First-principles data

At the r2SCAN's bands fitted to HSE06's (with spin-orbit coupling) level, CuGaSiSe4 (I-4, tetragonal) shows a band gap of the bands used, in HSE06 with spin-orbit coupling of 2.54 eV. According to DFT-r2SCAN, γ-Ge3N4 (Fd-3m) has a static dielectric constant of 14.8. In the lab, Ge3N4 (phase not stated) shows a static permittivity of 6.5 (film). At the linear response in PBEsol level, Zr3Co3Ga (Cmcm, orthorhombic) shows an electron-phonon coupling λ of 0.48. According to DFT-HSE06, Ag2In2TeS3 (C2, monoclinic) has a complexity factor of the holes in HSE06 of 0.9, a hole mass in HSE06, in the lightest direction of 0.52 mₑ, a hole mass in HSE06, in the heaviest direction of 1.02 mₑ, a least vertical distance from the holes' band to the next, near its edge, in HSE06 of 0.08 eV, an assured complexity factor of the holes in HSE06 of 0.9 and an assured density-of-states mass of the holes in HSE06 of 0.68 mₑ. According to DFT-r2SCAN, Nb4GaC3 (P63/mmc) has a volume of 12.9 Å³/atom. According to DFT-r2SCAN, Rb2HfTe3O12 (R-3m) has a net magnetic moment of 0.00 μB/atom. According to r2SCAN+DMFT at 600 K with no U on the anions, paramagnetic, from the conductivity under 0.5 eV, Ti7WN8 (Fm-3m) has a plasma energy of the conductivity under 0.5 eV by DMFT of 7.03 eV. At the r2SCAN+D4 level, Y4BiTe3 (R-3m) shows a net magnetic moment of 0.00 μB/atom.